At the HSE06 on r2SCAN geometries level, an In atom (bonded to 6 O; 3.25 Å from the defect) at interstitial H (charge -1; as a hydroxyl; nearest metals Zn at 2.3 Å, Zn at 2.6 Å, In at 2.9 Å, In at 3.0 Å and In at 3.3 Å) in amorphous InGaZnO4 of low density (5.24 g/cm³) (remark: such values missed their lab check, which had only other elements; a learned potential made the glass; metals trap two of the electrons, and in HSE06 such forms are almost never as stable as charge +1) shows a ¹¹⁵In NMR quadrupolar coupling parameter C_Q of 229 MHz.